First-principles data

zinc-blende Si0.5Ge0.5 in F-43m, O in an interstitial position, ordered alloy, ground-state structure in each charge state by r²SCAN (remark: not checked against measurements) => Ω_rel at q = 0 12.9 Å^3, minimum dE_f/dε over defect orientations for biaxial tensile strain in the (001) plane, charge state 0 -93 meV/%, upper bound over defect orientations of the formation energy change per unit tensile biaxial strain in the (001) plane, defect charge 0 -86 meV/%, rate of change of the formation energy with uniaxial-stress tensile strain along [110], q = 0, lowest value over orientations -94 meV/%, maximum ∂E_form/∂ε over orientations, uniaxial tension along [110] with lateral relaxation, charge state 0 4 meV/%
wurtzite GaN in P63mc, vacancy of N, in its lowest form at each charge by DD-r²SCAN (remark: not checked against measurements) => defect relaxation volume in charge state +3 at EF = E_VBM 11.9 Å^3, trace of the relaxation volume tensor for q = +3, EF at the CBM 30.0 Å^3, linear strain dependence of the formation energy under in-plane biaxial tension on (001), defect charge +3, Fermi level pinned at the valence band edge -342 meV/%, strain derivative of the defect formation energy under uniaxial tension along [100], charge state +3, Fermi level at the VBM -115 meV/%
InGaZnO4 (IGZO) in P2/m, complex formed by a Sn-on-Ga substitution and a vacant O site, ordered cations, ground-state configuration in each charge state by HSE (remark: the pair may not be bound; not checked against measurements) => defect relaxation volume in charge state +3 at EF = E_VBM 22.0 Å^3, trace of the relaxation volume tensor for q = +3, EF at the CBM 33.1 Å^3, linear strain dependence of the formation energy under in-plane biaxial tension on (001), defect charge +3, Fermi level pinned at the valence band edge 142 meV/%, strain derivative of the defect formation energy under uniaxial tension along [100], charge state +3, Fermi level at the VBM 0 meV/%
wurtzite AlN in P63mc, C on N's site next to a vacancy of Al, in its lowest form at each charge by r²SCAN (remark: the pair may not be bound; not checked against measurements) => defect relaxation volume in charge state -3 at EF = E_VBM 9.2 Å^3, trace of the relaxation volume tensor for q = -3, EF at the CBM -11.0 Å^3, linear strain dependence of the formation energy under in-plane biaxial tension on (001), defect charge -3, Fermi level pinned at the valence band edge -541 meV/%, rate of change of the formation energy with uniaxial-stress tensile strain along [100], q = -3, Fermi energy at the valence band edge, lowest value over orientations -225 meV/%, max. dE_f/dε over orientations (uniaxial stress ∥ [100], tensile ε > 0, q = -3, EF = E_VBM) -177 meV/%
β-gallium(III) oxide in C2/m, Na-on-Ga substitution, most stable geometry for each charge state by HSEsol (remark: not checked against measurements) => defect relaxation volume in charge state -2 at EF = E_VBM 8.9 Å^3, trace of the relaxation volume tensor for q = -2, EF at the CBM -5.3 Å^3, linear strain dependence of the formation energy under in-plane biaxial tension on (001), defect charge -2, Fermi level pinned at the valence band edge -151 meV/%, strain derivative of the defect formation energy under uniaxial tension along [100], charge state -2, Fermi level at the VBM -28 meV/%
α-Al2O3 in R-3c, interstitial K, in the lowest form on its migration path by r²SCAN (remark: a rival form or path lies close; not checked against measurements) => defect relaxation volume in charge state +1 at EF = E_VBM 25.2 Å^3, trace of the relaxation volume tensor for q = +1, EF at the CBM 33.2 Å^3
Rh in Fm-3m, W on Rh's site next to a vacancy of Rh, in the lowest form on its migration path by GGA-PBEsol (remark: a rival form or path lies close; this method missed its lab check) => V_rel -2.8 Å^3
α-quartz silicon dioxide, oxygen divacancy, most stable geometry for each charge state by DD-r²SCAN (remark: not checked against measurements) => Ω_rel at q = 0 -22.1 Å^3, formation energy sensitivity to equibiaxial tensile strain in the (001) plane for the defect with charge 0, ∂E_form/∂ε 81 meV/%, rate of change of the formation energy with uniaxial-stress tensile strain along [100], q = 0, lowest value over orientations 1 meV/%, maximum ∂E_form/∂ε over orientations, uniaxial tension along [100] with lateral relaxation, charge state 0 60 meV/%
Ta (tantalum metal) in Im-3m, Mo–vacancy pair, at the energy minimum of the migration path by GGA-PBEsol (remark: this method missed its lab check) => V_rel -10.4 Å^3
diamond cubic Si in Fd-3m, Al on Si's site next to interstitial F, in its lowest form at each charge by DD-r²SCAN => Ω_rel at q = 0 17.3 Å^3, formation energy sensitivity to equibiaxial tensile strain in the (001) plane for the defect with charge 0, ∂E_form/∂ε -135 meV/%, rate of change of the formation energy with uniaxial-stress tensile strain along [110], q = 0, lowest value over orientations -96 meV/%, maximum ∂E_form/∂ε over orientations, uniaxial tension along [110] with lateral relaxation, charge state 0 -30 meV/%
wurtzite BeO in P63mc, Li on Be's site, in its lowest form at each charge by HSE (remark: not checked against measurements) => Ω_rel at q = 0 5.6 Å^3, formation energy sensitivity to equibiaxial tensile strain in the (001) plane for the defect with charge 0, ∂E_form/∂ε -188 meV/%, formation energy change per unit tensile strain under [100] uniaxial stress, defect charge 0 -70 meV/%
sinoite (disilicon dinitride oxide), complex formed by a B-on-Si substitution and H in an interstitial position, most stable geometry for each charge state by HSE (remark: not checked against measurements) => Ω_rel at q = 0 -2.8 Å^3, formation energy sensitivity to equibiaxial tensile strain in the (001) plane for the defect with charge 0, ∂E_form/∂ε -39 meV/%, formation energy change per unit tensile strain under [100] uniaxial stress, defect charge 0 -76 meV/%
monoclinic hafnia in P2_1/c, complex formed by a N-on-O substitution and a Si-on-Hf substitution, most stable geometry for each charge state by r²SCAN (remark: not checked against measurements) => defect relaxation volume in charge state -1 at EF = E_VBM 4.0 Å^3, trace of the relaxation volume tensor for q = -1, EF at the CBM 3.1 Å^3, linear strain dependence of the formation energy under in-plane biaxial tension on (001), defect charge -1, Fermi level pinned at the valence band edge 85 meV/%, strain derivative of the defect formation energy under uniaxial tension along [100], charge state -1, Fermi level at the VBM -23 meV/%
diamond (carbon), N in an interstitial position, most stable geometry for each charge state by r²SCAN => defect relaxation volume in charge state -1 at EF = E_VBM 10.3 Å^3, trace of the relaxation volume tensor for q = -1, EF at the CBM 9.4 Å^3, minimum dE_f/dε over defect orientations for biaxial tensile strain in the (001) plane, q = -1, EF at the VBM -738 meV/%, biaxial strain coefficient of the defect formation energy ((001) plane, tensile positive), highest value over all orientations, charge state -1, Fermi energy at the valence-band edge -72 meV/%, rate of change of the formation energy with uniaxial-stress tensile strain along [110], q = -1, Fermi energy at the valence band edge, lowest value over orientations -364 meV/%, max. dE_f/dε over orientations (uniaxial stress ∥ [110], tensile ε > 0, q = -1, EF = E_VBM) -13 meV/%
β-silicon nitride, Au in an interstitial position, most stable geometry for each charge state by HSE (remark: not checked against measurements) => defect relaxation volume in charge state +1 at EF = E_VBM 4.7 Å^3, trace of the relaxation volume tensor for q = +1, EF at the CBM 6.9 Å^3, linear strain dependence of the formation energy under in-plane biaxial tension on (001), defect charge +1, Fermi level pinned at the valence band edge -170 meV/%, strain derivative of the defect formation energy under uniaxial tension along [100], charge state +1, Fermi level at the VBM -49 meV/%
4H-SiC in P63mc, N on C's site next to a vacancy of Si, in its lowest form at each charge by HSE (remark: not checked against measurements) => Ω_rel at q = 0 0.7 Å^3, formation energy sensitivity to equibiaxial tensile strain in the (001) plane for the defect with charge 0, ∂E_form/∂ε 55 meV/%, rate of change of the formation energy with uniaxial-stress tensile strain along [100], q = 0, lowest value over orientations 6 meV/%, maximum ∂E_form/∂ε over orientations, uniaxial tension along [100] with lateral relaxation, charge state 0 30 meV/%